DFT results

At the GGA-PBEsol level, HfNbCSi (P4/mmm) shows a formation energy of -0.1 eV/atom. At the GGA-PBE level, tetragonal CuTaW2 (P4mm) shows a formation energy of 0.2 eV/atom.